DFT results

Formula	Case	Method	Remark	ZPE-uncorrected reaction energy (electronic energies only) [eV]	Gibbs free energy of reaction at 200 °C and 1 bar partial pressure of each gas [eV]	Gibbs free energy of reaction at 300 °C and 1 bar partial pressure of each gas [eV]	Gibbs free energy of reaction at 400 °C and 1 bar partial pressure of each gas [eV]
reaction 2 Ru(dmbd)(CO)3(g) + 3 SiH3CH3(g) → Ru2Si3(s) + 15/2 C2H2(g) + 6 CO(g) + 23/2 H2(g)	dmbd: 2,3-dimethylbutadiene	optB88-vdW//rev-vdW-DF2	this method missed its lab check, putting depositions too far uphill	23.44	8.03	5.34	2.63
reaction Ru(cymene)(tmm)(g) + 14 NH3(g) → Ru(s) + 14 HCN(g) + 24 H2(g)	cymene: p-cymene, tmm: trimethylenemethane	rev-vdW-DF2	this method missed its lab check, putting depositions too far uphill	30.58	10.32	7.25	4.12